low-density amorphous InGaZnO4 (mass density 5.53 g/cm³) containing an H_i defect by HSE06 (remark: a learned potential made the glass; not checked against measurements; in r2SCAN it would probably ionise first at some sites) => standard deviation over sites of the lowest single-hop migration barrier for H moving between metal atoms, charge state -1 0.44 eV